Calculated properties

r²SCAN gives a Ga atom (bonded to 4 O; 3.48 Å from the defect) at an O vacancy holding one H (charge +1; as H on metal; the missing O was bonded to 2 In and 1 Ga; nearest metals Ga at 2.0 Å, In at 2.1 Å, In at 2.7 Å, Ga at 3.0 Å and Zn at 3.3 Å) in amorphous InGaZnO4 of low density (5.53 g/cm³) (remark: not checked against measurements; a learned potential made the glass; without the cell's charged background, about 0.2 eV higher per unit of positive charge; with the core hole its sign may differ) a Ga 1s binding energy shift in the initial-state approximation, relative to the Ga mean in the pristine film of 0.05 eV and an initial-state Ga 1s core-level binding energy shift relative to the same atom in the defect-free structure of 0.23 eV.